Computed values

Within HISS + one-dimensional multiphonon theory with HSE06 coupling, a Se_{N} center in Al1 N1 (spin magnetic moments of 0 and 1 μB in charge states +1 and 0, respectively) (remark: from an extrapolated curve; near or past the s-wave limit, so it only shows fast capture; such values missed their lab check badly, and real capture can be far faster) is found to have a σn (direct multiphonon, 300 K, q = +1) of 3.9e-13 cm².
Within one-shot HSE06 on r²SCAN+rVV10 orbitals and geometries, a free-standing TiO2(001) thin film (rutile, P42/mnm, 10 cation layers) (each face: 2 O sites substituted by 2 Cl per site, 2×2 cell, 84 Å²) (remark: not checked against measurements; these methods wrongly put other TiO2 phases below rutile) is found to have an energy relative to bulk rutile (P42/mnm) and free HCl and H2O at 0 K of 182.5 meV per cation.
the aqueous oxidation of the Si-Si bond of SiF3-SiH(SiH3)2 (a cluster model of silicon) by HO2⁻ (3 further explicit waters, etchant at 1 mol/L, multistep oxidation) was studied in ωB97M-V/C-PCM//B3LYP-D4 (remark: this method missed its lab check; no saddle was found, so a constrained structure stands in for it), where its G(TS1) − G(separated reactants) for Si–O formation at 25 °C equals 18.9 kJ/mol.
Within DD-RSH-CAM, Rh on Ge's site in alpha-quartz GeO2 in P3121 (remark: less sure for a partly filled d or f shell; the host's gap may be too wide) is found to have an ε(+/0) − Ev of 3.40 eV, an Ec − ε(+/0) of 4.97 eV, an ε(0/-) − Ev of 4.88 eV, an Ec − ε(0/-) of 3.49 eV, an ε(-/2-) − Ev of 7.47 eV and an Ec − ε(-/2-) of 0.90 eV.
the reaction Cu(Me-amd)* → Cu* + Me-amd* on Al-terminated θ-CuAl2(001) precovered with 15.7 Al per nm² (1.46 nm² cell, Me-amd: N,N'-dimethylacetamidinate) was studied in harmonic transition-state theory on RPBE//rev-vdW-DF2 (remark: may be too fast, as any rise to the separated fragments isn't counted), where its log10 of the reactive uptake coefficient per gas-surface collision at T = 300 °C equals 0.0.
A neutral In atom on Ga's site in clean GaAs(110), strained by +3.0% in its plane (1.44 nm² cell) was studied in r²SCAN+rVV10 (remark: this method missed its lab check), where its segregation energy from the sixth atomic layer to the top atomic layer, negative if favourable equals -0.14 eV, its E_seg (layer 6 → layer 2), negative if favorable equals -0.05 eV, its E(layer 3) − E(layer 6) equals -0.03 eV and its energy of the atom in the fourth layer relative to the sixth layer equals 0.01 eV.
Within r²SCAN+rVV10, the band of the antisymmetric C-H stretch of CH3 bonded to Si (6 modes per cell) at the reacting site before the step O-SiMe3* + SiH(NMe2)3 → O-SiH(NMe2)2* + SiMe3(NMe2) (earlier: SiMe3(NMe2) binds at O-H and loses NMe2 as HNMe2) on α-cristobalite SiO2(101) with 4.9 single silanols per nm² (1.6 nm² cell) is found to have an average length of the bonds undergoing the stretching vibration of 1.095 Å and a bond-projected interatomic force constant in Cartesian coordinates of 30.0 eV/Å².
Within r²SCAN on HSE06 geometries, a Re_{Ti} center in tetragonal SrTiO3 in I4/mcm (charge +2, spin 1/2, about C1 symmetry, nucleus: Re with 6 O at 1.84 to 1.96 Å, part of the defect and with the most spin) (remark: some of the distortion may be the host's own) is found to have a net unpaired spin inside the atomic Voronoi polyhedron of 0.597 electrons.